With transition-state theory on ωB97M-V//r2SCAN+rVV10, we obtain for the reaction N-H* + Ru(C6H6)(chd) → N-Ru(chd)(C6H6·H)* (Ru(C6H6)(chd) = (benzene)(1,3-cyclohexadiene)ruthenium) on β-Si3N4(0001) with surface group densities of 6.0 nm⁻² (OH) and 6.0 nm⁻² (NH) (10 Pa gas pressure, 1.50 nm² cell) (remark: r2SCAN+rVV10 missed its lab check on sticking probabilities; a lower path may exist; a structure isn't fully relaxed; other bonds change too; the saddle may be that of another motion; the slab has a lower form; with estimated vibrations) a log10 of the rate constant of the reaction from the adsorbed state in s⁻¹ (250 °C) of -20.7.
With transition-state theory on rev-vdW-DF2//r2SCAN+rVV10, we obtain for the reaction Hf(NMe2)4 → Hf(NMe2)3* + NMe2* (Hf(NMe2)4 = tetrakis(dimethylamido)hafnium) at a full inhibitor layer of aniline (bound by aniline → C6H6N* + ½ H2; 2.7 per nm²) on clean (110) surface of tungsten (10 Pa gas pressure, 1.48 nm² cell) (remark: not checked against measurements; the inhibitors move aside, over an unknown barrier; with estimated vibrations) a log10 of the rate constant of the reaction from the adsorbed state in s⁻¹ (250 °C) of -8.6.
With transition-state theory on optB88-vdW//r2SCAN+rVV10, we obtain for the reaction O-H* + Y(MeCp)3 → O-Y(MeCp)2* + MeCpH (Y(MeCp)3 = tris(methylcyclopentadienyl)yttrium) at a full inhibitor layer of aniline (bound by aniline + OH* → C6H6N* + H2O; 4.2 per nm²), less one molecule per cell, on a-HfO2 with a surface OH coverage of 6.7 per nm² (10 Pa gas pressure, 1.19 nm² cell) (remark: not checked against measurements; a surface atom is drawn up, over an unknown barrier; an unconfirmed saddle; one patch of a glass that a learned potential made; with estimated vibrations) a log10 of the rate constant of the reaction from the adsorbed state in s⁻¹ (250 °C) of -9.2.
With transition-state theory on optB88-vdW//r2SCAN+rVV10, we obtain for the reaction [C2H3O2]* + Hf(OiPr)4 → OiPr* + [C2H3O2]Hf(OiPr)3* (Hf(OiPr)4 = tetraisopropoxohafnium) at a full inhibitor layer of acetic acid (bound by AcOH → C2H3O2* + ½ H2; 6.7 per nm²), less one molecule per cell, on clean (111) surface of copper (10 Pa gas pressure, 1.48 nm² cell) (remark: not checked against measurements; an unconfirmed saddle; with estimated vibrations) a log10 of the rate constant of the reaction from the adsorbed state in s⁻¹ (250 °C) of 4.4.
Calculations on the reaction CCTBA → Co2(CO)5(C6H10)* + CO (CCTBA = dicobalt hexacarbonyl tert-butylacetylene) on a-SiO2 with a surface OH coverage of 4.1 per nm² (10 Pa gas pressure, 1.45 nm² cell) with transition-state theory on rev-vdW-DF2//r2SCAN+rVV10 (remark: this method missed its lab check on sticking probabilities; an approximate top, which may be no true saddle; an unconfirmed saddle; one patch of a glass that a learned potential made; the saddle may be that of another motion; the slab has a lower form; with estimated vibrations) yield a log10 of the rate constant of the reaction from the adsorbed state in s⁻¹ (250 °C) of 0.3, a log10 of the reverse rate constant in s⁻¹ (250 °C) of 10.5 and a log10 of the reaction probability per collision (250 °C) of -11.7.
Calculations on the reaction MoF6 → MoF5* + F* at a full inhibitor layer of acetylacetone (enol) (bound by Hacac → C5H7O2* + ½ H2; 3.4 per nm²) on bare TiN(100) (1.78 nm² cell, gas at 10 Pa) with transition-state theory on optB88-vdW//r2SCAN+rVV10 (remark: not checked against measurements; each molecule is taken to wait as the bound ion; from a constrained structure, not a true saddle; its electronic state is in doubt; the adsorbed precursor is ionized, so this holds only at about one per cell; the top may be a constrained point on the way into the layer; with estimated vibrations) yield a log10 of the rate constant of the reaction from the adsorbed state in s⁻¹ (400 °C) of -1.3.
Calculations on the reaction C4H12NOSi* + H2 → C4H13NOSi + H* at a full inhibitor layer of bis(dimethylamino)dimethylsilane (bound by SiMe2(NMe2)2 + H* → SiC4H12N* + C2H7N; 2.0 per nm²) on amorphous MoO3 surface bearing 4.1 OH groups per square nanometer, a model of the native oxide on Mo metal (10 Pa gas pressure, 1.46 nm² cell) with transition-state theory on optB88-vdW//r2SCAN+rVV10 (remark: r2SCAN+rVV10 missed its lab check on layers' densities and losses; one patch of a glass that a learned potential made; with estimated vibrations) yield a log10 of the rate constant of the reaction from the adsorbed state in s⁻¹ (250 °C) of -7.9.
Calculations on the reaction [C5H4N]* + HfCl4 → Cl* + [C5H4N]HfCl3* at a full inhibitor layer of pyridine (bound by pyridine → C5H4N* + H*; 3.8 per nm²), less one molecule per cell, on clean TiSi2(001) with the C54 structure (10 Pa gas pressure, 1.57 nm² cell) with transition-state theory on r2SCAN+rVV10 (remark: not checked against measurements; a lower path may exist; from a constrained structure, not a true saddle; the slab has a lower form; the top may be a constrained point on the way into the layer; with estimated vibrations) yield a log10 of the rate constant of the reaction from the adsorbed state in s⁻¹ (250 °C) of -6.0.
With transition-state theory on rev-vdW-DF2//r2SCAN+rVV10, we obtain for the reaction [C4H6O2]H* + RuO4 → [C4H6O2]ORuO2(OH)* at a full inhibitor layer of butanoic acid (bound by nPrCOOH → C4H7O2* + ½ H2; 6.3 per nm²), less one molecule per cell, on clean (0001) surface of ruthenium (10 Pa gas pressure, 1.57 nm² cell) (remark: not checked against measurements; an unconfirmed saddle; the adsorbed precursor is ionized, so this holds only at about one per cell; with estimated vibrations) a log10 of the rate constant of the reaction from the adsorbed state in s⁻¹ (250 °C) of -2.9.
Calculations on the reaction Si-H* + Ru(dmbd)(CO)3 → Si-Ru(CO)3(dmbd·H)* (Ru(dmbd)(CO)3 = tricarbonyl(2,3-dimethylbutadiene)ruthenium) on silicon (100)-(2×1) surface in which every dimer carries one NH2 group and one hydrogen atom (NH2 always on the same side of the row) (10 Pa gas pressure, 1.18 nm² cell) with transition-state theory on HSE06-D3(BJ)//r2SCAN+rVV10 (remark: r2SCAN+rVV10 missed its lab check on sticking probabilities; the saddle may be that of another motion; with estimated vibrations) yield a log10 of the rate constant of the reaction from the adsorbed state in s⁻¹ (250 °C) of -1.9.
With transition-state theory on ωB97M-V//r2SCAN+rVV10, we obtain for the reaction Zr(NMe2)4 → Zr(NMe2)3* + NMe2* (Zr(NMe2)4 = tetrakis(dimethylamido)zirconium) at a full inhibitor layer of butanethiol (bound by BuSH + OH* → C4H9S* + H2O; 3.0 per nm²), less one molecule per cell, on hydroxylated monoclinic ZrO2(-111) facet bearing 4.5 bridging OH groups per square nanometer (10 Pa gas pressure, 1.33 nm² cell) (remark: not checked against measurements; a lower path may exist; from a constrained structure, not a true saddle; the rate leaves out the wait in a deeper state, so may be far too fast; the top may be a constrained point on the way into the layer; the top of the way in, as none of the reaction's own was located; with estimated vibrations) a log10 of the rate constant of the reaction from the adsorbed state in s⁻¹ (250 °C) of 5.4.
Calculations on the reaction Ru(chd)(cymene·H)* + H2 → Ru(cymene·H)(H2)* + chd on amorphous WO3 with 4.1 OH per nm² (a model of tungsten's native oxide), carrying the product of O-H* + Ru(cymene)(chd) → O-Ru(chd)(cymene·H)* (10 Pa gas pressure, 1.46 nm² cell) with transition-state theory on rev-vdW-DF2//r2SCAN+rVV10 (remark: not checked against measurements; a higher saddle may lie on the way; a lower path may exist; an unconfirmed saddle; from a constrained structure, not a true saddle; one patch of a glass that a learned potential made; with estimated vibrations) yield a log10 of the rate constant of the reaction from the adsorbed state in s⁻¹ (250 °C) of -0.4.